PET-OMat-S (machine-learned potential) run on intermetallic Ni₂InSn₃ (space group P4₂/mcm, tetragonal) finished: volume per atom = 20.4 Å³ per atom
SevenNet-l3i5 (machine-learned potential) run on MnFeNi2 (space group R3m) finished: ΔHf = 0.02 eV per atom
r2SCAN+rVV10+SOC run on PdBaSiGe₂ (space group I4mm, tetragonal), Sn on the Ge site, 1 in every 10 substituted finished: electronic density of states near the Fermi level (within about 0.4 eV) = 0.337 states/eV per atom
HSE06 run on ruthenium cobalt gallium germanide RuCoGaGe (space group F-43m, cubic), (110) surface, 6.2 Å thick (remark: doubtful: it includes the strain energy of another functional's geometry) finished: γ_surf = 1.44 J/m2
PBEsol run on SiAsS, two-dimensional structure finished: VBM depth below vacuum = 5.68 eV
r2SCAN run on zirconium vanadium molybdenum nitride ZrVMo₂N₄ (space group P2/m, monoclinic) finished: volume per atom = 10.2 Å³ per atom
r2SCAN run on Co5B2Si (space group Fmmm), Pt substituting for Co (3-fold site), 1 in 20 finished: ΔE_sub = 0.41 eV
PBEsol run on intermetallic Ta₅Ru (space group Cmmm, orthorhombic), (010) surface, 13.7 Å thick finished: workfunction = 4.80 eV
PBE0@PBE run on In6TeS3Se2 (space group Cm), sheet, 2 layers finished: calculated band gap = 2.43 eV
r2SCAN run on Rh4PtGa5 (space group P4/mmm), (110) surface, 4.1 Å film (remark: doubtful) finished: electronic density of states near the Fermi level (within about 0.2 eV) = 0.459 states/eV per atom
SevenNet-0 (machine-learned potential) run on intermetallic Ti₃Ru₂Fe (space group P4/mmm, tetragonal) finished: bulk modulus B0 = 214 GPa
r2SCAN+SOC run on intermetallic BaSr (space group Fd-3m, cubic), (001) surface, 9.6 Å thick (remark: doubtful) finished: electronic density of states near the Fermi level (within about 0.2 eV) = 1.452 states/eV per atom
r2SCAN run on Mo3PtSe3STe4 (space group Cm) finished: ΔHf = -0.46 eV per atom
r2SCAN+D3(BJ) run on ZrBaSiO₅ (space group C2/c, monoclinic), neutral Ba-on-Zr antisite defect, periodic cell with 32 atoms finished: calculated largest energy gap near the Fermi level = 3.403 eV, calculated energy of the lowest unoccupied state relative to the highest occupied state = 0.784 eV
HISS run on potassium palladium sulfide K₂PdS₂ (space group Immm, orthorhombic), (100) surface, 7.2 Å thick finished: calculated smallest valence-to-conduction band gap at the same k-point = 1.815 eV
r2SCAN run on zinc tantalum oxide Zn₃Ta₂O₈ (space group C2/c, monoclinic), Cu on the Zn site (site 2 of 2), 1 in every 6 substituted finished: net spin magnetic moment per cell = 1 Bohr magnetons, maximum spin magnetic moment on a single atom = 0.691 Bohr magnetons
HSE06 run on copper zirconium fluoride Cu₂ZrF₈ (space group I422, tetragonal), (101) surface, 9.4 Å thick finished: maximum spin magnetic moment on a single atom = 0.836 Bohr magnetons
r2SCAN run on intermetallic Fe₂CoNi₉ (space group P4/mmm, tetragonal), Mn on the Co site, 1 in every 4 substituted finished: ΔE_sub = -1.03 eV
r2SCAN run on RuCaAsF (space group P4/nmm, tetragonal), (100) surface, 8.1 Å thick finished: workfunction = 3.79 eV
HSE06 run on MgZnSe2 (space group I-42d), (110) surface, 6.2 Å film finished: mean nearest-neighbour distance = 2.436 Å, slab thickness d between the centres of the outermost atoms = 4.458 Å, separation of the closest pair of atoms = 2.378 Å
HSE06 run on NaH₃Co₂Mo₂O₁₀ (space group C2/m, monoclinic) finished: unit-cell edge length a = 9.286 Å, b-axis lattice constant = 6.403 Å, c = 7.667 Å
HSE06 run on ZnHg₅S₃Se₃ (space group P3m1, trigonal), Sb on the Se site (site 1 of 3), 1 in every 9 substituted finished: calculated energy of the lowest unoccupied state relative to the highest occupied state = 0.000 eV
OFR2 run on C49 TiSi₂ (space group Cmcm, orthorhombic), neutral Si vacancy (8-fold site), periodic cell with 30 atoms finished: electronic density of states near the Fermi level (within about 0.4 eV) = 0.330 states/eV per atom
r2SCAN run on GaIn₃As₂Sb₂ (space group Amm2, orthorhombic), Al on the In site (site 2 of 2), 1 in every 12 substituted finished: calculated energy of the lowest unoccupied state relative to the highest occupied state = 0.000 eV